Q: What does GGA-PBEsol give for Ag substituting for Si at the (011) twin boundary in C54 TiSi2 (0.88 solute atoms per nm², with a the shortest axis and c the longest) (remark: not checked against measurements)?
A: The E_seg at the most stable site vs. the same site type in bulk TiSi₂ (negative if bound) is -0.36 eV.